{"compound": "Pt2CdSb", "space_group": "Pbcm", "system": "(010) surface", "method": "r²SCAN+rVV10", "surface energy [J/m2]": 1.08}
{"compound": "TiPtSi", "space_group": "Pnma", "system": "(210) surface", "method": "DFT-r2SCAN", "surface energy [J/m2]": 1.89}
{"compound": "Y2Ge5", "space_group": "Pmmn", "system": "(113) surface", "method": "DFT-r2SCAN", "surface energy [J/m2]": 0.93}
{"compound": "(101) tetragonal Ge3LaRh surface", "space_group": "I4mm", "method": "DFT-r2SCAN", "surface energy [J/m2]": 1.21}